- low quartz (SiO<sub>2</sub>): non-SCC DFTB (tight binding) energy relative to the Pna21 phase -1.75 meV atom⁻¹